First-principles data

Formula & Case & Method & Remark & Result \\
\hline
ligand redistribution ZrCl4(g) + SiH(CH3)3(g) → ZrHCl3(g) + SiCl(CH3)3(g) & - & PBE0-D3(BJ)//ωB97X-D3(BJ) & not checked against measurements; the saddle lies below the separated products & enthalpy barrier at 298 K with respect to the free reactants on the singlet potential energy surface 81.3 kJ/mol \\
the gas-phase reaction SiMe3(O2CH) → SiHMe3 + CO2 & - & CCSD(T)//PBE0-D3(BJ) & not checked against measurements & single-step enthalpy barrier at 298 K 240.7 kJ/mol \\
gas-phase reaction CoCp(CO)2 + Si(NH2)4 → Co(NHSi(NH2)3)(CO)2 + CpH & second reactant: a molecular model of an amino group; surface modeled: silicon nitride & ωB97M-V//ωB97X-D3(BJ) & not checked against measurements; another of the model's groups binds in the highest saddle, which may lie too low & enthalpy barrier at 298 K with respect to the free reactants on the singlet potential energy surface 138.0 kJ/mol \\
gas-phase reaction BiH2(OEt) → BiH + EtOH & - & PBE0-D3(BJ) & not checked against measurements; the products need a change of spin & single-step enthalpy barrier at 298 K 142.7 kJ/mol; one-step entropy change on activation at 298 K and 1 bar 2 J/(mol K) \\